According to constrained RPA (on r²SCAN's bands without spin), K2NaNiF6 (Fm-3m) (bands: r2scan) has a repulsion U in the frontier d bands by constrained RPA of 6.4 eV, a Hund's coupling J in the frontier d bands by constrained RPA of 0.59 eV, a ratio U/W of the frontier d bands by constrained RPA of 19.47 and a ratio of the cost of moving an electron between two ions to its orbitals' spread by hopping of 14.42.
According to constrained RPA (on r²SCAN's bands without spin), cubic K2NaMoF6 (Fm-3m, cubic) (bands: r2scan) has a repulsion U in the frontier d bands by constrained RPA of 6.2 eV, a Hund's coupling J in the frontier d bands by constrained RPA of 0.38 eV, a ratio U/W of the frontier d bands by constrained RPA of 37.96 and a ratio of the cost of moving an electron between two ions to its orbitals' spread by hopping of 46.12.
At the constrained RPA (on r²SCAN's bands without spin) level, Co2O(SO4) (I41/amd) (bands: r2scan) shows a repulsion U in the frontier d bands by constrained RPA of 6.4 eV, a Hund's coupling J in the frontier d bands by constrained RPA of 0.62 eV, a ratio U/W of the frontier d bands by constrained RPA of 1.79 and a ratio of the cost of moving an electron between two ions to its orbitals' spread by hopping of 4.64.
According to constrained RPA (on PBEsol's bands without spin), orthorhombic RbTiCl4 (Cmcm, orthorhombic) has a repulsion U in the frontier d bands by constrained RPA of 3.2 eV, a Hund's coupling J in the frontier d bands by constrained RPA of 0.36 eV, a ratio U/W of the frontier d bands by constrained RPA of 2.80 and a ratio of the cost of moving an electron between two ions to its orbitals' spread by hopping of 3.12.
At the constrained RPA (on r²SCAN's bands without spin) level, belloite (Cu(OH)Cl) (bands: r2scan) shows a repulsion U in the frontier d bands by constrained RPA of 3.7 eV, a Hund's coupling J in the frontier d bands by constrained RPA of 0.42 eV, a ratio U/W of the frontier d bands by constrained RPA of 2.59 and a ratio of the cost of moving an electron between two ions to its orbitals' spread by hopping of 3.20.
According to constrained RPA (on PBEsol's bands without spin), α-Sr2CrO4 (I4/mmm) has a repulsion U in the frontier d bands by constrained RPA of 2.9 eV, a Hund's coupling J in the frontier d bands by constrained RPA of 0.38 eV, a ratio U/W of the frontier d bands by constrained RPA of 1.34 and a ratio of the cost of moving an electron between two ions to its orbitals' spread by hopping of 1.69.
At the constrained RPA (on PBEsol's bands without spin) level, rhombohedral CrBO3 (R-3c, rhombohedral) shows a repulsion U in the frontier d bands by constrained RPA of 3.4 eV, a Hund's coupling J in the frontier d bands by constrained RPA of 0.47 eV, a ratio U/W of the frontier d bands by constrained RPA of 3.09 and a ratio of the cost of moving an electron between two ions to its orbitals' spread by hopping of 3.91.
According to constrained RPA (on PBEsol's bands without spin), tetragonal VWO5 (P4/n, tetragonal) has a repulsion U in the frontier d bands by constrained RPA of 2.5 eV, a ratio U/W of the frontier d bands by constrained RPA of 2.22 and a ratio of the cost of moving an electron between two ions to its orbitals' spread by hopping of 2.34.
At the constrained RPA (on PBEsol's bands without spin) level, monoclinic KVOF3 (Cm, monoclinic) shows a repulsion U in the frontier d bands by constrained RPA of 4.2 eV, a ratio U/W of the frontier d bands by constrained RPA of 5.64 and a ratio of the cost of moving an electron between two ions to its orbitals' spread by hopping of 5.28.
According to constrained RPA (on PBEsol's bands without spin), tetragonal Cu2BeO3 (I-4m2, tetragonal) has a repulsion U in the frontier d bands by constrained RPA of 2.8 eV, a ratio U/W of the frontier d bands by constrained RPA of 1.92 and a ratio of the cost of moving an electron between two ions to its orbitals' spread by hopping of 1.70.
According to constrained RPA (on r²SCAN's bands without spin), rhombohedral ZrVF6 (R-3, rhombohedral) (bands: r2scan) has a repulsion U in the frontier d bands by constrained RPA of 5.0 eV, a Hund's coupling J in the frontier d bands by constrained RPA of 0.47 eV, a ratio U/W of the frontier d bands by constrained RPA of 11.95 and a ratio of the cost of moving an electron between two ions to its orbitals' spread by hopping of 13.25.
At the constrained RPA (on PBEsol's bands without spin) level, MoO2(OH) (Cmc21) shows a repulsion U in the frontier d bands by constrained RPA of 1.8 eV, a ratio U/W of the frontier d bands by constrained RPA of 0.80 and a ratio of the cost of moving an electron between two ions to its orbitals' spread by hopping of 0.78.
According to constrained RPA (on r²SCAN's bands without spin), VIBr2 (P-1) (bands: r2scan) has a repulsion U in the frontier d bands by constrained RPA of 3.1 eV, a Hund's coupling J in the frontier d bands by constrained RPA of 0.40 eV, a ratio U/W of the frontier d bands by constrained RPA of 4.42 and a ratio of the cost of moving an electron between two ions to its orbitals' spread by hopping of 2.75.
According to constrained RPA (on PBEsol's bands without spin), monoclinic Bi2CuO4 (C2/c, monoclinic) has a repulsion U in the frontier d bands by constrained RPA of 2.0 eV, a ratio U/W of the frontier d bands by constrained RPA of 1.84 and a ratio of the cost of moving an electron between two ions to its orbitals' spread by hopping of 2.33.
At the constrained RPA (on r²SCAN's bands without spin) level, tolbachite (CuCl2) (C2/m, monoclinic) (bands: r2scan) shows a repulsion U in the frontier d bands by constrained RPA of 3.2 eV, a ratio U/W of the frontier d bands by constrained RPA of 3.62 and a ratio of the cost of moving an electron between two ions to its orbitals' spread by hopping of 3.95.
According to constrained RPA (on PBEsol's bands without spin), Tl2CuF4 (Cmce) has a repulsion U in the frontier d bands by constrained RPA of 2.3 eV, a ratio U/W of the frontier d bands by constrained RPA of 5.66 and a ratio of the cost of moving an electron between two ions to its orbitals' spread by hopping of 6.04.
At the constrained RPA (on r²SCAN's bands without spin) level, CsTiI3 (P63/mmc) (bands: r2scan) shows a repulsion U in the frontier d bands by constrained RPA of 3.5 eV, a Hund's coupling J in the frontier d bands by constrained RPA of 0.34 eV, a ratio U/W of the frontier d bands by constrained RPA of 1.14 and a ratio of the cost of moving an electron between two ions to its orbitals' spread by hopping of 4.00.
According to constrained RPA (on r²SCAN's bands without spin), monoclinic VF4 (P21/c, monoclinic) (bands: r2scan) has a repulsion U in the frontier d bands by constrained RPA of 3.6 eV, a ratio U/W of the frontier d bands by constrained RPA of 3.89 and a ratio of the cost of moving an electron between two ions to its orbitals' spread by hopping of 3.86.
According to constrained RPA (on r²SCAN's bands without spin), orthorhombic MgV2O5 (Cmcm, orthorhombic) (bands: r2scan) has a repulsion U in the frontier d bands by constrained RPA of 3.4 eV, a ratio U/W of the frontier d bands by constrained RPA of 3.23 and a ratio of the cost of moving an electron between two ions to its orbitals' spread by hopping of 3.51.
At the constrained RPA (on PBEsol's bands without spin) level, monoclinic CuF2 (P21/c) shows a repulsion U in the frontier d bands by constrained RPA of 1.6 eV, a ratio U/W of the frontier d bands by constrained RPA of 1.16 and a ratio of the cost of moving an electron between two ions to its orbitals' spread by hopping of 1.34.
At the constrained RPA (on r²SCAN's bands without spin) level, perovskite KCuF3 (I4/mcm, tetragonal) (bands: r2scan) shows a repulsion U in the frontier d bands by constrained RPA of 8.9 eV, a Hund's coupling J in the frontier d bands by constrained RPA of 0.64 eV, a ratio U/W of the frontier d bands by constrained RPA of 3.17 and a ratio of the cost of moving an electron between two ions to its orbitals' spread by hopping of 4.48.
At the constrained RPA (on r²SCAN's bands without spin) level, monoclinic NiWO4 (bands: r2scan) shows a repulsion U in the frontier d bands by constrained RPA of 2.7 eV, a Hund's coupling J in the frontier d bands by constrained RPA of 0.47 eV, a ratio U/W of the frontier d bands by constrained RPA of 2.50 and a ratio of the cost of moving an electron between two ions to its orbitals' spread by hopping of 3.27.
According to constrained RPA (on PBEsol's bands without spin), tetragonal Rb2NaNiF6 (I4/mmm, tetragonal) has a repulsion U in the frontier d bands by constrained RPA of 6.1 eV, a Hund's coupling J in the frontier d bands by constrained RPA of 0.48 eV, a ratio U/W of the frontier d bands by constrained RPA of 3.39 and a ratio of the cost of moving an electron between two ions to its orbitals' spread by hopping of 16.25.
At the constrained RPA (on r²SCAN's bands without spin) level, orthorhombic CuMoCl4 (Cmcm, orthorhombic) (bands: r2scan) shows a repulsion U in the frontier d bands by constrained RPA of 2.2 eV, a Hund's coupling J in the frontier d bands by constrained RPA of 0.27 eV, a ratio U/W of the frontier d bands by constrained RPA of 1.43 and a ratio of the cost of moving an electron between two ions to its orbitals' spread by hopping of 2.36.